Simulation summary

Compound  Symmetry  Case  Theory  Result
rhombohedral Mg<sub>4</sub>ZnSe<sub>5</sub>  #160  -  Boltzmann equation in the hybrid HSE06  ratio of coherences' conductivity κ<sub>C</sub> to total lattice thermal conductivity at 300 K (Boltzmann equation, HSE06) 0.93 %; ratio of κ<sub>L</sub> along the most conductive direction to that along the least conductive at 300 K (Boltzmann transport, HSE06) 1.40; lowest principal lattice thermal conductivity (LTC) at 300 K from an HSE06 phonon BTE calculation 10.84 W m-1 K-1; HSE06 mean relative line width of the phonon modes at 300 K from the Peierls-Boltzmann equation 0.78 %; average lattice thermal conductivity at 300 K from the Boltzmann transport equation (HSE06) 13.70 W m-1 K-1; directionally averaged HSE06 κ<sub>L</sub> at 300 K with 20 nm grains 3.7 W m-1 K-1
tetragonal CuBe<sub>2</sub>GaTe<sub>4</sub>  #121  temperature: 300, mass of: Be, mass: 112.4  Boltzmann equation in r2SCAN+rVV10, with Be's mass set to 112.4  r2SCAN Boltzmann-transport lattice thermal conductivity κ<sub>lat</sub> at 300 K, averaged over x, y and z, with the mass of one element artificially changed 13.71 W m-1 K-1; largest principal value of the r2SCAN BTE lattice thermal conductivity tensor at 300 K with the mass of one element artificially altered 14.17 W m-1 K-1; minimum over directions of the lattice thermal conductivity κ<sub>l</sub> at 300 K from r2SCAN Boltzmann transport with mass substitution on one element 12.77 W m-1 K-1; κ<sub>lat</sub> anisotropy ratio (max/min) at 300 K from the r2SCAN phonon BTE with mass substitution on a single element 1.11; mean phonon thermal conductivity of the isotopically pure crystal at 300 K from the Boltzmann transport equation in r2SCAN, with the mass of one element altered 13.95 W m-1 K-1; mean phonon Γ/ω at 300 K (r2SCAN BTE, atomic mass of one species altered) 0.78 %